Relaxed structures from a DFT study of these cases:
- the Ti-H pair (Ti on Al's site and interstitial H) in RuAl (Pm-3m); CsCl type structure, 108-site supercell
- Ti on Al's site in RuAl (Pm-3m); CsCl type structure, 108-site supercell
- interstitial H in RuAl (Pm-3m); CsCl type structure, 108-site supercell

They can include metastable forms, forms that only their symmetry keeps from distorting, and reference structures, such as a clean host or a free molecule. Many lattices were held, and may come from another functional. Learned potentials proposed many of the starting structures, and made any amorphous part.

A supercell with Ti in place of Al and interstitial H (53 Al, 1 H, 54 Ru and 1 Ti atoms), relaxed in r2SCAN:
109
Lattice="8.9484 0 8.9484 0 8.9484 8.9484 -8.9484 0 8.9484" pbc="T T T"
Ru 0 0.001 0.003
Ru 2.983 -0.001 2.985
Al -1.484 1.5 4.459
Al 1.49 1.491 4.475
H -4.474 0.591 5.922
Ru -0.008 0 5.965
Ru 2.984 0 5.969
Ru 5.965 0 5.969
Ru 0.001 2.98 5.966
Ru 2.985 2.979 5.969
Ru -0.003 5.963 5.965
Al -1.489 1.499 7.466
Al 1.488 1.49 7.458
Al 4.474 1.49 7.46
Al -1.486 4.479 7.454
Al 1.49 4.474 7.456
Ti -4.474 1.551 7.553
Ru 2.984 0 8.947
Ru 5.964 0 8.947
Ru -0.001 2.983 8.949
Ru 2.984 2.982 8.944
Ru -2.983 5.964 8.948
Ru 2.983 5.965 8.95
Ru 0 0.001 8.951
Ru -2.963 3.008 8.977
Ru -0.005 5.963 8.951
Al -7.464 1.491 10.449
Al -1.484 1.491 10.449
Al 1.49 1.49 10.439
Al 4.474 1.493 10.438
Al 7.459 1.49 10.439
Al 1.489 4.477 10.431
Al 4.474 4.479 10.437
Al 1.481 7.447 10.449
Al -1.492 7.458 10.438
Al -4.474 1.491 10.454
Al -4.474 4.485 10.452
Al -1.477 4.487 10.456
Ru -2.983 -0.001 11.934
Ru -8.947 2.985 11.932
Ru -5.965 2.983 11.935
Ru -2.983 2.983 11.935
Ru -0.001 2.985 11.932
Ru 2.971 2.998 11.916
Ru 5.977 2.998 11.916
Ru -5.969 5.962 11.93
Ru -2.98 5.962 11.93
Ru 0.005 5.963 11.932
Ru 2.981 5.967 11.932
Ru -2.981 8.946 11.931
Ru 0.003 8.947 11.93
Al 4.474 1.55 13.331
Al -4.474 1.491 13.422
Al -1.49 1.491 13.423
Al 1.484 1.5 13.407
Al -7.455 4.471 13.428
Al -4.474 4.476 13.426
Al -1.493 4.471 13.428
Al 1.484 4.481 13.419
Al 4.474 4.48 13.415
Al 7.465 4.481 13.419
Al -4.474 7.437 13.403
Al -1.472 7.436 13.398
Al 1.493 7.459 13.428
Al 4.474 7.454 13.423
Ru 0.008 0 14.913
Ru -2.985 2.979 14.917
Ru -0.001 2.98 14.915
Ru 2.97 2.994 14.901
Ru 5.978 2.994 14.901
Ru -5.967 5.968 14.915
Ru -2.981 5.968 14.915
Ru 0.003 5.963 14.913
Ru 2.984 5.964 14.914
Ru 5.965 5.964 14.914
Ru -2.915 8.918 14.905
Al -1.488 1.49 16.407
Al 1.489 1.499 16.414
Al -4.474 4.479 16.403
Al -1.49 4.474 16.404
Al 1.486 4.479 16.402
Al 4.474 4.478 16.404
Al -7.475 7.438 16.422
Al -4.474 7.448 16.418
Al -1.473 7.438 16.422
Al 1.49 7.457 16.405
Al 4.474 7.452 16.407
Al 7.459 7.457 16.405
Ru -2.984 2.982 17.893
Ru 0.001 2.983 17.897
Ru 2.963 3.008 17.925
Ru -2.983 5.965 17.898
Ru 0.005 5.963 17.899
Ru 2.983 5.964 17.897
Ru -5.981 8.935 17.915
Ru -2.967 8.935 17.915
Al -1.489 4.477 19.38
Al 1.477 4.487 19.404
Al -1.481 7.447 19.398
Al -4.474 7.451 19.396
Al 1.492 7.458 19.386
Al 4.474 7.455 19.39
Ru -2.981 5.967 20.88
Ru -0.005 5.963 20.881
Ru -0.003 8.947 20.879
Ru 2.981 8.946 20.879
Al 1.472 7.436 22.346
Al -1.493 7.459 22.376
Ru 2.915 8.918 23.853

A supercell with Ti in place of Al and interstitial H (53 Al, 1 H, 54 Ru and 1 Ti atoms), relaxed in r2SCAN:
109
Lattice="8.9484 0 8.9484 0 8.9484 8.9484 -8.9484 0 8.9484" pbc="T T T"
Al -1.474 1.505 4.468
Al 1.489 1.489 4.474
Ru -0.002 0.001 5.969
Ru 2.989 0.002 5.966
Ru 5.966 0.002 5.967
Ru 0.002 2.983 5.968
Ru 2.985 2.976 5.968
Ru -0.001 5.965 5.964
Ti -4.485 1.502 7.467
Al -1.485 1.506 7.468
Al 1.489 1.488 7.458
Al 4.477 1.492 7.459
Al -1.483 4.481 7.458
Al 1.486 4.468 7.462
Ru -8.944 0.001 8.945
Ru 2.988 0.001 8.946
Ru 2.984 2.981 8.946
Ru -2.983 5.962 8.945
Ru 0.002 5.966 8.945
Ru 0 0 8.95
Ru 5.962 0.001 8.954
Ru -2.968 3 8.965
Ru 0.001 2.981 8.952
Al -7.463 1.489 10.447
Al -4.472 1.492 10.438
Al -1.484 1.489 10.446
Al 1.492 1.486 10.441
Al 4.467 1.501 10.442
Al 7.47 1.508 10.429
Al -4.472 4.479 10.445
Al -1.48 4.483 10.447
Al 1.489 4.479 10.431
Al 4.475 4.477 10.439
Al -1.481 7.443 10.426
Al 1.482 7.451 10.449
Ru -5.961 0.001 11.93
Ru -2.981 0 11.929
Ru 2.989 -0.001 11.936
Ru 5.983 0 11.883
Ru -8.945 2.986 11.931
Ru -5.965 2.978 11.929
Ru -2.981 2.98 11.93
Ru -0.001 2.985 11.93
Ru 2.967 3.001 11.918
Ru 5.969 2.989 11.929
Ru -2.977 5.96 11.928
Ru 0.003 5.964 11.931
Ru 2.98 5.97 11.931
Ru -0.001 8.947 11.93
Al -4.472 1.492 13.418
Al -1.488 1.492 13.421
Al 1.487 1.495 13.415
Al 4.421 1.597 13.421
Al -7.457 4.467 13.426
Al -4.475 4.468 13.422
Al -1.493 4.471 13.425
Al 1.48 4.487 13.414
Al 4.472 4.486 13.415
Al 7.466 4.482 13.415
Al -4.525 7.345 13.417
Al -1.47 7.437 13.415
Al 1.492 7.463 13.426
Al 4.476 7.456 13.421
H -3.626 8.943 13.411
Ru 0.004 0 14.912
Ru -2.983 2.978 14.916
Ru 0 2.982 14.914
Ru 2.954 3.013 14.912
Ru 5.98 3.001 14.904
Ru -5.98 5.95 14.928
Ru -2.979 5.962 14.918
Ru 0.003 5.964 14.913
Ru 2.983 5.968 14.914
Ru 5.967 5.966 14.914
Ru -2.957 8.937 14.945
Al -1.488 1.489 16.406
Al 1.493 1.488 16.404
Al -4.472 4.475 16.407
Al -1.489 4.474 16.407
Al 1.481 4.488 16.41
Al 4.475 4.475 16.406
Al -1.475 7.437 16.415
Al -7.463 7.455 16.404
Al -4.481 7.451 16.407
Al 1.492 7.459 16.405
Al 4.476 7.453 16.406
Al 7.458 7.459 16.405
Ru -2.985 2.983 17.893
Ru 0.004 2.982 17.892
Ru 2.967 2.998 17.913
Ru -5.965 5.969 17.897
Ru -2.984 5.966 17.899
Ru 0.002 5.966 17.902
Ru 2.983 5.964 17.896
Ru -5.978 8.935 17.913
Ru -2.969 8.933 17.905
Al -1.492 4.473 19.384
Al 1.477 4.478 19.392
Al -1.481 7.45 19.397
Al 4.467 7.446 19.388
Al -4.473 7.451 19.395
Al 1.495 7.464 19.387
Ru 2.966 5.947 20.867
Ru -2.98 5.968 20.88
Ru -0.001 5.965 20.88
Ru 0.002 8.946 20.882
Al 1.486 7.445 22.363
Al -1.491 7.459 22.374
Ru 2.977 8.935 23.845

A supercell with Ti in place of Al and interstitial H (53 Al, 1 H, 54 Ru and 1 Ti atoms), relaxed in r2SCAN:
109
Lattice="8.9484 0 8.9484 0 8.9484 8.9484 -8.9484 0 8.9484" pbc="T T T"
Ru 0 2.981 2.983
Al -1.487 1.489 4.468
Al 1.492 1.492 4.473
Ru 0.002 0 5.965
Ru 2.986 0.002 5.967
Ru 5.965 0.002 5.965
Ru -0.002 2.978 5.966
Ru 2.986 2.978 5.968
Ru -0.015 5.949 5.976
Ti -4.459 1.506 7.474
Al -1.492 1.488 7.457
Al 1.49 1.492 7.457
Al 4.475 1.488 7.459
Al -1.488 4.475 7.462
Al 1.492 4.473 7.458
Ru -8.943 0.001 8.949
Ru 0.002 0.001 8.947
Ru 5.967 0.001 8.944
Ru -0.002 2.982 8.947
Ru 2.984 2.983 8.944
Ru 2.981 0.001 8.954
Ru -2.965 2.997 8.968
Ru 0 5.966 8.951
Ru 2.984 5.966 8.95
Al -7.461 1.492 10.446
Al -4.474 1.489 10.439
Al -1.483 1.486 10.448
Al 1.483 1.502 10.439
Al 4.486 1.507 10.431
Al 7.459 1.489 10.44
Al -4.473 4.481 10.445
Al -1.487 4.491 10.443
Al 1.495 4.474 10.436
Al 4.476 4.475 10.438
Al 1.485 7.448 10.449
Al -1.493 7.462 10.437
Ru -5.963 0 11.929
Ru -2.981 0.001 11.932
Ru 5.965 0.001 11.929
Ru -5.963 2.98 11.93
Ru -2.984 2.983 11.929
Ru -0.016 3.003 11.918
Ru 2.988 2.988 11.929
Ru 5.969 2.984 11.931
Ru -5.964 5.961 11.929
Ru -2.977 5.964 11.93
Ru 0 5.97 11.931
Ru 2.982 5.967 11.932
Ru 0.004 8.947 11.932
H 2.33 0.015 13.401
Al -4.472 1.492 13.419
Al -1.49 1.495 13.422
Al 4.487 1.504 13.425
Al 1.432 1.6 13.418
Al -7.455 4.465 13.426
Al -4.472 4.474 13.422
Al -1.498 4.476 13.426
Al 1.481 4.488 13.414
Al 4.476 4.48 13.417
Al 7.462 4.479 13.414
Al -4.462 7.439 13.416
Al -1.484 7.451 13.414
Al 1.495 7.459 13.425
Al 4.477 7.456 13.422
Ru 0.007 0 14.909
Ru -2.986 2.981 14.917
Ru -0.015 3 14.928
Ru 2.973 3 14.903
Ru 5.982 2.999 14.903
Ru -5.96 5.961 14.918
Ru -2.981 5.967 14.917
Ru 0 5.969 14.912
Ru 2.985 5.966 14.914
Ru 5.965 5.965 14.915
Ru -5.967 8.931 14.945
Ru -2.97 8.934 14.902
Al -1.486 1.486 16.405
Al 1.488 1.5 16.406
Al -4.472 4.477 16.408
Al -1.496 4.482 16.412
Al 1.486 4.483 16.406
Al 4.476 4.474 16.407
Al -7.471 7.441 16.407
Al -4.463 7.448 16.416
Al -1.484 7.453 16.406
Al 1.492 7.455 16.405
Al 4.474 7.457 16.406
Al 7.46 7.461 16.405
Ru -2.981 2.981 17.891
Ru 0.002 2.982 17.897
Ru 2.97 2.999 17.913
Ru -2.981 5.969 17.901
Ru -0.001 5.966 17.898
Ru 2.983 5.963 17.894
Ru 5.967 5.964 17.891
Ru -5.982 8.934 17.905
Ru -2.964 8.934 17.915
Al -1.497 4.466 19.381
Al 1.484 4.481 19.396
Al 1.486 7.449 19.384
Al 4.487 7.44 19.377
Al -4.474 7.453 19.395
Al -1.48 7.453 19.399
Ru 3.001 8.947 20.829
Ru -0.014 5.949 20.868
Ru -2.981 5.965 20.879
Ru 0.007 8.947 20.885
Al 1.436 7.348 22.367
Al -1.492 7.456 22.373
